crystal & system & theory & remark & result \\
\hline
Si$_2$H$_6$(a) → SiH$_3$SiH$_2$(a) + H(a) on the (110) face of CsCl-prototype RuSi terminated by both Ru and Si & - & harmonic transition-state theory on optB88-vdW//rev-vdW-DF2 & the same calculation in rev-vdW-DF2 missed its lab check on barriers; it probably has a faster way to split & log₁₀ of the surface reaction probability per collision from the gas phase at 300 °C 0.0 \\
O adlayer on the W(110) surface & 1.14 nm² cell & rev-vdW-DF2 & the surface itself rearranges; lies above a mixture of thinner and denser layers in rev-vdW-DF2 & electron work function at a surface coverage of 17.6 nm⁻² 6.85 eV; adsorbate Bader charge, averaged over the adlayer, at 17.6 adsorbates/nm² -1.03 e \\